First-principles data

Crystal & Symmetry & Functional & Result \\
\hline
trirutile V$_2$WO$_6$ & - & r2SCAN+U & V$_{zz}$(V) -6.86 ×10²¹ V/m²; asymmetry parameter η of the V EFG tensor 0.20; absolute value of eQV_zz/h at the vanadium nucleus 8.62 MHz; highest-frequency V NQR line 1.84 MHz; V$_{zz}$(W) -9.30 ×10²¹ V/m²; asymmetry parameter η of the W EFG tensor 0.83 \\
CsLa2CuS4 & Cmcm & r2SCAN+rVV10 & V$_{zz}$(Cs) -4.95 ×10²¹ V/m²; asymmetry parameter η of the Cs EFG tensor 0.63; absolute value of eQV_zz/h at the cesium nucleus 0.411 MHz; highest-frequency Cs NQR line 0.084 MHz; V$_{zz}$(La) 1.71 ×10²¹ V/m²; asymmetry parameter η of the La EFG tensor 0.07 \\
barium palladium tin antimonide BaPdSnSb & Cmcm & r2SCAN+rVV10 & V$_{zz}$(Ba) 3.22 ×10²¹ V/m²; asymmetry parameter η of the Ba EFG tensor 0.25; absolute value of eQV_zz/h at the barium nucleus 18.3 MHz; highest-frequency Ba NQR line 9.27 MHz; V$_{zz}$(Pd) 0.59 ×10²¹ V/m²; asymmetry parameter η of the Pd EFG tensor 0.04 \\
ordered Hf$_{0.75}$Zr$_{0.25}$Co & R$\bar{3}$m & r²SCAN & V$_{zz}$(Zr) -0.19 ×10²¹ V/m²; asymmetry parameter η of the Zr EFG tensor 0.00; absolute value of eQV_zz/h at the zirconium nucleus 0.824 MHz; highest-frequency Zr NQR line 0.247 MHz \\
nickel rhodium niobium oxide NiRhNbO$_6$ & P4$_2$nm & r2SCAN+U & V$_{zz}$(Ni) -3.17 ×10²¹ V/m²; asymmetry parameter η of the Ni EFG tensor 0.00; absolute value of eQV_zz/h at the nickel nucleus 12.4 MHz; highest-frequency Ni NQR line 6.22 MHz; V$_{zz}$(Rh) 12.3 ×10²¹ V/m²; asymmetry parameter η of the Rh EFG tensor 0.17 \\
cesium lead niobium chloride Cs$_2$PbNb$_6$Cl$_{18}$ & R$\bar{3}$ & r2SCAN+rVV10 & V$_{zz}$(Cs) 3.13 ×10²¹ V/m²; asymmetry parameter η of the Cs EFG tensor 0.00; absolute value of eQV_zz/h at the cesium nucleus 0.260 MHz; highest-frequency Cs NQR line 0.056 MHz; V$_{zz}$(Pb) -1.40 ×10²¹ V/m²; asymmetry parameter η of the Pb EFG tensor 0.00 \\
Cu-Au-Ga compound CuAu$_3$Ga & P$\bar{1}$ & r²SCAN & V$_{zz}$(Cu) 0.88 ×10²¹ V/m²; asymmetry parameter η of the Cu EFG tensor 0.83; absolute value of eQV_zz/h at the copper nucleus 4.66 MHz; highest-frequency Cu NQR line 2.58 MHz; V$_{zz}$(Ga) 3.68 ×10²¹ V/m²; asymmetry parameter η of the Ga EFG tensor 0.74 \\
Fe-Rh-Pt compound FeRh$_4$Pt$_5$ & Pmmm & r²SCAN & V$_{zz}$(Fe) 1.77 ×10²¹ V/m²; asymmetry parameter η of the Fe EFG tensor 0.47 \\
actinium tantalum sulfide AcTaS$_4$ & I4$_1$/amd & r2SCAN+rVV10 & V$_{zz}$(Ac) -3.30 ×10²¹ V/m²; asymmetry parameter η of the Ac EFG tensor 0.00; V$_{zz}$(Ta) -6.80 ×10²¹ V/m²; asymmetry parameter η of the Ta EFG tensor 0.00; absolute value of eQV_zz/h at the tantalum nucleus 521 MHz; highest-frequency Ta NQR line 112 MHz \\
Sr2CaMg2 & P21/m & r²SCAN & V$_{zz}$(Ca) 1.65 ×10²¹ V/m²; asymmetry parameter η of the Ca EFG tensor 0.32; absolute value of eQV_zz/h at the calcium nucleus 1.63 MHz; highest-frequency Ca NQR line 0.346 MHz \\
Mg-Ni-Ga compound MgNi$_2$Ga$_2$ & P4/mbm & r²SCAN & V$_{zz}$(Mg) 0.56 ×10²¹ V/m²; asymmetry parameter η of the Mg EFG tensor 0.00; absolute value of eQV_zz/h at the magnesium nucleus 2.72 MHz; highest-frequency Mg NQR line 0.815 MHz; V$_{zz}$(Ni) -2.81 ×10²¹ V/m²; asymmetry parameter η of the Ni EFG tensor 0.60 \\
Sr2Ca7 & P-31m & r²SCAN & V$_{zz}$(Sr) -0.99 ×10²¹ V/m²; asymmetry parameter η of the Sr EFG tensor 0.00; absolute value of eQV_zz/h at the strontium nucleus 7.32 MHz; highest-frequency Sr NQR line 1.22 MHz \\
Ni-Ru-Al compound Ni$_4$RuAl$_5$ & P4/mmm & r²SCAN & V$_{zz}$(Ru) 5.57 ×10²¹ V/m²; asymmetry parameter η of the Ru EFG tensor 0.00; absolute value of eQV_zz/h at the ruthenium nucleus 61.9 MHz; highest-frequency Ru NQR line 18.6 MHz \\
magnesium gallium oxide MgGa$_5$O$_8$ & F$\bar{4}$3m & r²SCAN & V$_{zz}$(Mg) 0.00 ×10²¹ V/m² \\
calcium lanthanum gallium sulfide CaLaGa$_3$S$_7$ & P2$_1$ & r²SCAN & V$_{zz}$(Ca) -2.39 ×10²¹ V/m²; asymmetry parameter η of the Ca EFG tensor 0.23; absolute value of eQV_zz/h at the calcium nucleus 2.36 MHz; highest-frequency Ca NQR line 0.502 MHz; V$_{zz}$(La) -9.88 ×10²¹ V/m²; asymmetry parameter η of the La EFG tensor 0.87 \\
rubidium sodium arsenide RbNa$_2$As & Pmmn & r2SCAN+rVV10 & V$_{zz}$(Rb) 2.15 ×10²¹ V/m²; asymmetry parameter η of the Rb EFG tensor 0.67; absolute value of eQV_zz/h at the rubidium nucleus 6.93 MHz; highest-frequency Rb NQR line 3.72 MHz; V$_{zz}$(Na) 2.04 ×10²¹ V/m²; asymmetry parameter η of the Na EFG tensor 0.16 \\
Ga8As7N & F-43m & r²SCAN & V$_{zz}$(N) 0.00 ×10²¹ V/m² \\
sodium barium iron hydride NaBaFeH$_6$ & F$\bar{4}$3m & r²SCAN & V$_{zz}$(Na) 0.093 ×10²¹ V/m²; asymmetry parameter η of the Na EFG tensor 0.00; absolute value of eQV_zz/h at the sodium nucleus 0.233 MHz; highest-frequency Na NQR line 0.116 MHz; V$_{zz}$(Ba) 1.41 ×10²¹ V/m²; asymmetry parameter η of the Ba EFG tensor 0.00 \\
C$_{15}$H$_{15}$NO$_3$ & P2$_1$ & r2SCAN+rVV10 & V$_{zz}$(N) -10.3 ×10²¹ V/m²; asymmetry parameter η of the N EFG tensor 0.06; absolute value of eQV_zz/h at the nitrogen nucleus 5.10 MHz; highest-frequency N NQR line 3.90 MHz \\
hafnium rhodium silicide HfRhSi & Pnma & r²SCAN & V$_{zz}$(Si) 0.41 ×10²¹ V/m²; asymmetry parameter η of the Si EFG tensor 0.77 \\
CaMnOS & Cmc21 & r²SCAN & V$_{zz}$(S) -2.02 ×10²¹ V/m²; asymmetry parameter η of the S EFG tensor 0.09; absolute value of eQV_zz/h at the sulfur nucleus 3.40 MHz; highest-frequency S NQR line 1.70 MHz \\
titanium tantalum boride Ti$_2$TaB & Cmcm & r²SCAN & V$_{zz}$(Ti) -1.27 ×10²¹ V/m²; asymmetry parameter η of the Ti EFG tensor 0.16; absolute value of eQV_zz/h at the titanium nucleus 7.56 MHz; highest-frequency Ti NQR line 1.62 MHz; V$_{zz}$(Ta) 24.0 ×10²¹ V/m²; asymmetry parameter η of the Ta EFG tensor 0.97 \\
barium gallium selenide BaGa$_2$Se$_4$ & I422 & r2SCAN+rVV10 & V$_{zz}$(Ba) 3.96 ×10²¹ V/m²; asymmetry parameter η of the Ba EFG tensor 0.00; absolute value of eQV_zz/h at the barium nucleus 22.6 MHz; highest-frequency Ba NQR line 11.3 MHz; V$_{zz}$(Ga) -1.26 ×10²¹ V/m²; asymmetry parameter η of the Ga EFG tensor 0.76 \\
Y-Ru-Bi compound Y$_4$RuBi & C2/c & r²SCAN & V$_{zz}$(Ru) -10.1 ×10²¹ V/m²; asymmetry parameter η of the Ru EFG tensor 0.12; absolute value of eQV_zz/h at the ruthenium nucleus 112 MHz; highest-frequency Ru NQR line 33.5 MHz; V$_{zz}$(Bi) 29.1 ×10²¹ V/m²; asymmetry parameter η of the Bi EFG tensor 0.14 \\